DFT results

RPBE//rev-vdW-DF2 predicts that the step Si2H6* + Cl* → SiH3SiH2* + HCl* on Si-terminated CoSi2(111) at a pre-existing Cl coverage of 9.0 per nm² (surface cell area 1.12 nm²) (remark: the surface itself rearranges; the layer rearranges into a higher form than its reference, and a lower one may exist; an adsorbed state may be short-lived; the barrier may be too high, as the path starts above the reactants' lowest state; may include a further rebuilding of the surface) has a reverse activation energy relative to the separately adsorbed products of 1.85 eV.

RPBE//rev-vdW-DF2 predicts that the reaction HI* → H* + I* on Ru(0001) precovered with 1.9 (EtCp) per nm² (surface cell area 1.59 nm²) has a reverse activation energy relative to the separately adsorbed products of 2.42 eV.

optB88-vdW//rev-vdW-DF2 predicts that Si2H6* → SiH3SiH2* + H* on the Si-terminated Mo3Si(110) surface with 3.7 N(CH3)2/nm² preadsorbed (surface cell area 1.35 nm²) (remark: the same calculation in rev-vdW-DF2 missed its lab check on clean surfaces' barriers; the layer rearranges into a higher form than its reference, and a lower one may exist; an adsorbate has partly split; the saddle has no imaginary mode on a rigid slab; the search may have missed a lower arrangement of the layer) has a reverse activation energy relative to the separately adsorbed products of 0.45 eV.

optB88-vdW//rev-vdW-DF2 predicts that the reaction SiH2I2* → SiH2I* + I* on Ni-terminated δ-Ni2Si(100) (axes b < a < c) precovered with 5.7 CO per nm² (1.05 nm² cell) (remark: the same calculation in rev-vdW-DF2 missed its lab check on clean surfaces' barriers; the layer rearranges into a higher form than its reference, and a lower one may exist) has a reverse activation energy relative to the separately adsorbed products of 1.16 eV, a TS energy vs. gas-phase reactant of -1.18 eV and a transition-state destabilization relative to the clean surface, both energies referenced to the gas (positive = less stable) of 1.07 eV.

rev-vdW-DF2 gives the reaction Ir(cyclo[CCH2CH2CHCHCH2CH2CH])(MeCp)* → Ir(MeCp)* + cyclo[CCH2CH2CHCHCH2CH2CH]* on Ir(111) precovered with 3.7 N per nm² (1.61 nm² cell) (remark: this method missed its lab check on clean surfaces' barriers; DFT didn't follow the whole path) a reverse activation energy relative to the separately adsorbed products of 2.21 eV.

RPBE//rev-vdW-DF2 predicts that the reaction SiH2I2* → SiHI2* + H* on Si-terminated IrSi(011) (axes b < a < c) precovered with 4.4 PF3 per nm² (1.57 nm² cell) (remark: an adsorbed state may be short-lived; the barrier may be too low, as DFT didn't follow the whole path) has a reverse activation energy relative to the separately adsorbed products of 1.04 eV.

r2SCAN+rVV10//rev-vdW-DF2 predicts that dissociation of adsorbed SiHCl3 into SiHCl2* and Cl* on the Ru/Si-terminated (110) surface of CsCl-type RuSi at a Cl precoverage of 7.2 nm⁻² (surface cell area 0.97 nm²) (remark: the same calculation in rev-vdW-DF2 missed its lab check on clean surfaces' barriers; the layer rearranges into a higher form than its reference, and a lower one may exist; an adsorbed state may be short-lived; the surface itself rearranges; DFT didn't follow the whole path) has a reverse activation energy relative to the separately adsorbed products of 1.36 eV.

RPBE//rev-vdW-DF2 gives SiH3Cl* → SiH3* + Cl* on Ni/Si-terminated NiSi(111) with 1.9 Me-amd per nm² (1.54 nm² cell, Me-amd: N,N'-dimethylacetamidinate) (remark: the layer rearranges into a higher form than its reference, and a lower one may exist; the saddle has no imaginary mode on a rigid slab; the search may have missed a lower arrangement of the layer; a lower path, on which other bonds change too, may exist; the barrier may be too low, as DFT didn't follow the whole path; getting through the layer probably has a higher barrier) a reverse activation energy relative to the separately adsorbed products of 2.34 eV.

RPBE//rev-vdW-DF2 gives cleavage of Si2H6* into SiH3SiH2* and H* on CoSi(100) with Co/Si termination and 1.9 preadsorbed EtCp per nm² (surface cell area 1.56 nm²) a reverse activation energy relative to the separately adsorbed products of 0.67 eV and a TS energy vs. gas-phase reactant of -0.77 eV.

rev-vdW-DF2 gives Co(CO)(NO)* → Co(NO)* + CO* over CoAl(110) terminated by Al and Co, O precoverage 11.0 nm⁻² (surface cell area 0.91 nm²) (remark: this method missed its lab check on clean surfaces' barriers; the surface itself rearranges; the layer rearranges into a higher form than its reference, and a lower one may exist; the program warned about an electronic state) a reverse activation energy relative to the separately adsorbed products of 0.97 eV.

rev-vdW-DF2 gives the dissociation of adsorbed SiH3Cl into adsorbed SiH2Cl and H on the F-covered, Si-terminated NbSi2(10-12) surface (16.3 F nm⁻²) (surface cell area 1.53 nm²) (remark: this method missed its lab check on clean surfaces' barriers; the surface itself rearranges; an adsorbed state may be short-lived; the layer rearranges into a higher form than its reference, and a lower one may exist; the layer has a lower arrangement that the search missed; the layer rearranges into a lower form than its reference; may include a further rebuilding of the surface; only an estimate, as no saddle converged) a reverse activation energy relative to the separately adsorbed products of 0.37 eV.

RPBE//rev-vdW-DF2 gives the reaction SiH3CH3* → SiH2CH3* + H* on Si-terminated MnP-type RhSi(011) (axes b < a < c) precovered with 4.4 PF3 per nm² (surface cell area 1.58 nm²) a reverse activation energy relative to the separately adsorbed products of 0.31 eV.